Calculated properties

Compound, Space group, Case, Method, Remark, Aluminum-27 nuclear quadrupole coupling eQV_zz/h [MHz], Spin-up minus spin-down electron count in the atom's Voronoi cell [electrons]
2H-aluminium nitride, -, "N_i-H_i pair, charge -1, spin 1/2, about Cs symmetry, nucleus: Al with 4 N at 1.78 to 1.89 Å, 3.33 Å from the atom with the most spin", r²SCAN on HSE06 geometries, this charge is never the stable one, 7.57, 0.004
theta-aluminium oxide, C2/m, "v_Al, charge -2, spin 1/2, on the Al site with 4 O at a mean 1.77 Å, about Cs symmetry, nucleus: Al with 4 O at 1.73 to 1.77 Å, 3.18 Å from the atom with the most spin", DD-PBE0 on HSE06 geometries, -, -5.67, -0.001